DFT results

α-quartz silica (space group P3_221), N incorporated on the O sublattice next to H at an interstitial site, charge 0, C1 symmetry, local vibrational mode: the 2nd highest of 3, a bend or wag of H across its bond to N; r²SCAN (remark: may lie within the host's longitudinal optical band); harmonic frequency 1253 cm^-1; harmonic vibrational frequency with the defect's ¹⁴N replaced by ¹⁵N 1241 cm^-1
otherwise H-terminated Si(110), band of the umbrella of SiH3 bonded to Ge (one mode per cell) at the reacting site before the step SiH3* → SiH* + H2(g) (at two bonded surface atoms (Ge-SiH3 and Ge-H)), 1.3 nm² per periodic cell; rev-vdW-DF2; harmonic vibrational frequency 834 cm^-1